PBEsol gives BaSr₂MgAg₂ [I4mm] a D(E) averaged from about 0.4 eV below to about 0.4 eV above E_F of 0.788 states/eV per atom, a Hill shear modulus of 13.02 GPa, a VRH Young's modulus of 33.50 GPa, a maximum phonon frequency at Γ (simulation cell) of 160.4 cm⁻¹, an excess enthalpy over a mechanical mixture of P4/mmm Ba₃MgAg₂ and P4/mmm Sr₃MgAg₂ of 2.510 meV/atom and a Poisson's ratio (Voigt–Reuss–Hill average) of 0.287.
PBEsol predicts that ordered GeTe₀.₂₅Se₁.₇₅ [P3m1] (remark: doubtful) has a D(E) averaged from about 0.4 eV below to about 0.4 eV above E_F of 0.363 states/eV per atom.
HSE06 gives Sn₂Si₄GeC [Cmm2] a D(E) averaged from about 0.4 eV below to about 0.4 eV above E_F of 0.057 states/eV per atom.
HSE06 gives TaNbWZn [I4/mmm] a D(E) averaged from about 0.4 eV below to about 0.4 eV above E_F of 0.347 states/eV per atom, a Hill shear modulus of 96.58 GPa, a VRH Young's modulus of 248.9 GPa, a maximum phonon frequency at Γ (simulation cell) of 234.2 cm⁻¹, an excess enthalpy over a mechanical mixture of P4/mmm Nb₂WZn and P4/mmm Ta₂WZn of -0.027 meV/atom and a Poisson's ratio (Voigt–Reuss–Hill average) of 0.289.
revTPSS predicts that Ga₂Sb₄N₃As₃ [Pmm2] (on the lattice of Ga2Al4N3As3) has a D(E) averaged from about 0.4 eV below to about 0.4 eV above E_F of 0.339 states/eV per atom.
r²SCAN predicts that Ag₄Cu [Fmmm] has a D(E) averaged from about 0.4 eV below to about 0.4 eV above E_F of 0.257 states/eV per atom.
PBEsol gives ZrPt₆Si₄ [P6̄m2] a D(E) averaged from about 0.4 eV below to about 0.4 eV above E_F of 0.354 states/eV per atom.
PBEsol predicts that Ti₃NbPdPt [I4/mmm] has a D(E) averaged from about 0.4 eV below to about 0.4 eV above E_F of 1.151 states/eV per atom and a maximum phonon frequency at Γ (simulation cell) of 280.2 cm⁻¹.
rVV10 predicts that ordered TiNbSe₀.₅S₀.₅ [Imma] has a D(E) averaged from about 0.4 eV below to about 0.4 eV above E_F of 0.670 states/eV per atom, a Hill shear modulus of 42.50 GPa, a VRH Young's modulus of 105.5 GPa, a maximum phonon frequency at Γ (simulation cell) of 312.0 cm⁻¹, an excess enthalpy over a mechanical mixture of P4/nmm TiNbSe and P4/nmm TiNbS of 3.899 meV/atom and a Poisson's ratio (Voigt–Reuss–Hill average) of 0.242.
OFR2 gives InSc₃Ag₂ [P4/mmm] a D(E) averaged from about 0.4 eV below to about 0.4 eV above E_F of 0.849 states/eV per atom.
BEEF-vdW predicts that W4Mo [P-1] has a D(E) averaged from about 0.4 eV below to about 0.4 eV above E_F of 0.520 states/eV per atom.
rev-vdW-DF2 predicts that IrRhPt4Al4 [C2/m] has a D(E) averaged from about 0.4 eV below to about 0.4 eV above E_F of 0.239 states/eV per atom.
r2SCAN+SOC gives In₂Y₆Ga₃Si [I4mm] a D(E) averaged from about 0.4 eV below to about 0.4 eV above E_F of 0.621 states/eV per atom.
vdW-DF-cx predicts that Pt₃TeS₅ [Cm] has a D(E) averaged from about 0.4 eV below to about 0.4 eV above E_F of 0.222 states/eV per atom.
HSE06 gives Ba₂GaTe₄ [P2₁/m] a D(E) averaged from about 0.4 eV below to about 0.4 eV above E_F of 0.062 states/eV per atom.
r²SCAN gives La₄Pd₃O₈ [I4/mmm] (+1.6% biaxial strain in the (001) plane, other dimensions held) a D(E) averaged from about 0.4 eV below to about 0.4 eV above E_F of 0.152 states/eV per atom, a strain energy of 10.05 meV/atom and a mean in-plane normal stress in the tension-positive convention of 6.598 GPa.